Computed values

PBEsol gives Zn5S2Se2Te (I4mm) an E_form of -0.4 eV atom⁻¹.
rVV10 gives GaIn3SSe3 (P3m1) (under an applied pressure of 2 GPa) (remark: without LO-TO splitting) a highest optical phonon frequency at Γ of 270 cm-1.
r²SCAN predicts that C3Ta2Zr (P-3m1) (+2.4% [0001] uniaxial strain, lateral dimensions fixed) (remark: without LO-TO splitting) has a highest optical phonon frequency at Γ of 635 cm-1.
PBE predicts that Cd2STe (P-4m2) (+1.5% biaxial strain in the (110) plane, other dimensions held) has a min. optical phonon freq. at Γ (imag. as negative) of 44.84 cm-1.